* Ta4N3 (I4/mmm), F migration by the interstitial mechanism, on the way F takes a site of N and pushes that atom out, in the fastest direction, nearly isotropic, under 1 bar of F2, as if the solution stayed dilute and no compound formed: RPBE + harmonic transition-state theory on rescaled r2SCAN geometries and vibrations (remark: not checked against measurements) log10 of the permeability in atoms/(m s) (100 °C) -21.3, log10 of the permeability in atoms/(m s) (400 °C) -3.7, log10 of the permeability in atoms/(m s) (800 °C) 4.5